Within HSE06 on r2SCAN geometries, an In atom (neighbours O at 2.08, 2.11, 2.21, 2.25, 2.42 and 2.46 Å; nearest metal Ga at 3.18 Å; 5.35 Å from the defect) at an O vacancy (charge +1; the missing O was bonded to 2 In, 1 Ga and 1 Zn; nearest metals Zn at 1.8 Å, In at 2.0 Å, Ga at 2.1 Å, In at 3.1 Å and Ga at 3.6 Å) in amorphous InGaZnO4 (cooled at 3 K/ps) (remark: a learned potential made the glass; it may ionize in a larger cell; this form is never the stable one in HSE06) is found to have a net s spin on the atom (in its PAW sphere) of 0.003 electrons, a net p spin on the atom (in its PAW sphere) of 0.001 electrons and a net d spin on the atom (in its PAW sphere) of 0.000 electrons.